Compound & Symmetry & System & Theory & Remark & Result \\
\hline
non-crystalline SiO$_{2}$ carrying 4.1 OH per nm² of surface & - & S atom (in CH3O3S; bonded to 3 O and C) of the adsorbed product of the step OH* + MeSO3H → O3SMe* + H2O, surface coverage 0.69 nm⁻² & r2SCAN ΔSCF on r2SCAN+rVV10 geometries & its lab check passed, but had no case like this; one small patch, and a learned potential made the glass; the surface is metastable, as it has a lower form; the product may have lower forms & core-level S 2p3/2 binding energy (from the vacuum level of the adsorbate-free surface, calibrated to one measured line) 174.92 eV \\
amorphous In-Zn oxide (In:Zn = 1:3) & - & In atom (bonded to 5 O at 2.09 to 2.23 Å), defect-free, quenched sample 2 & LAK on r2SCAN geometries & such values missed their lab check, which had only other elements; a learned potential made the glass & quadrupole coupling C_Q of ¹¹⁵In 260 MHz \\
amorphous InGaZnO4 (cooled at 270 K/ps) & - & O atom (bonded to 2 In and 1 Ga; 2.75 Å from the defect) at interstitial H (charge -1; as H on metal; nearest metals Ga at 1.7 Å, In at 2.0 Å, In at 2.7 Å, Ga at 3.1 Å and Ga at 3.1 Å) & HSE06 on r2SCAN geometries & such values missed their lab check; a learned potential made the glass; usually not the lowest form at this charge & quadrupole coupling C_Q of ¹⁷O 5.06 MHz \\
La-doped zinc-blende GaN (8.33% of cations replaced) & - & cell and ions relaxed to zero stress, single Ga$_{44}$La$_{4}$N$_{48}$ SQS cell & LDA & the same calculation in HSE06 missed its lab check & computed band gap (counting any defect levels) 1.58 eV \\
amorphous Al2O3 with 7.2 OH per nm² & - & reaction O-H* + Ru(EtCp)2 → O-Ru(EtCp)* + EtCpH (Ru(EtCp)2 = bis(ethylcyclopentadienyl)ruthenium) at a full inhibitor layer of butylphosphonic acid (bound by BuPO3H2 + OH* → PC4H10O3* + H2O; 5.4 per nm²), less one molecule per cell,, 1.11 nm² cell, gas at 10 Pa & transition-state theory on HSE06-D3(BJ)//r2SCAN+rVV10 & not checked against measurements; a structure isn't fully relaxed; from a constrained structure, not a true saddle; one patch of a glass that a learned potential made; the final products' energy is unknown; the reference layer relaxed to a lower form; the slab has a lower form; with estimated vibrations & log10 of the net rate per site in s⁻¹, ignoring competing reactions (150 °C) -70.8; log10 of the net rate per site in s⁻¹, ignoring competing reactions (250 °C) -57.7; log10 of the net rate per site in s⁻¹, ignoring competing reactions (350 °C) -48.9 \\
InP & - & defect pair of a P vacancy and an interstitial H atom ($\mathrm{V_{P}}$–$\mathrm{H_{i}}$), charge 0, atom: P with 4 In at 2.57 to 2.60 Å, 4.0 Å from the defect & r2SCAN ΔSCF & such values missed their lab check, which had only other elements; one k-point can split like atoms by about 0.3 eV & core-level P 2p binding-energy shift (relative to the perfect crystal) 0.12 eV; initial-state part of the P 2p shift (relative to the perfect crystal) 0.18 eV; final-state (screening) part of the P 2p shift (relative to the perfect crystal) -0.06 eV \\
4H-SiC & P6$_{3}$mc & Cd replacing C ($\mathrm{Cd_{C}}$), at the 2b Wyckoff position with 4 Si nearest neighbours, average distance 1.88 Å & DD-RSH-CAM & - & emission width at 300 K (electron capture at charge +2) 0.33 eV \\
reaction Ir(MeCp)* → Ir(cyclo[C(CH2)CHCHCHCH])* + H* on Ir(111) & - & - & harmonic transition-state theory on RPBE//rev-vdW-DF2 & the barrier may be too low, as DFT didn't follow the whole path & log10 of the forward rate constant in s⁻¹ (200 °C) 1.9; log10 of the forward rate constant in s⁻¹ (300 °C) 3.7; log10 of the forward rate constant in s⁻¹ (400 °C) 5.0; log10 of the backward rate constant in s⁻¹ (300 °C, per site at unit coverages) 8.0 \\